Task: estimate the rVV10 result for ordered In0.25Al0.625Ga0.125Te0.5S0.5 (Cm, no. 8) (+3.6% biaxial strain in the (100) plane).
Answer: atomic volume 29 Å3/atom

Q: What does BEEF-vdW give for RePd4Ag (Pmmm)?
A: The atomic volume is 16 Å3/atom.

Task: estimate the DFT-HSE06 result for Au2 Cd1 Se2 Si1 Te2 (Fmm2, no. 42).
Answer: atomic volume 28 Å3/atom

Q: What does DFT-PBEsol give for Sr3Ga2As4 (C2/c) (-0.8% biaxial strain in the (100) plane)?
A: The atomic volume is 26 Å3/atom.